DFT results

[DFT (r2SCAN)] Rb3Pu(AsO4)2 (C2/m): volume = 18.1 Å³ per atom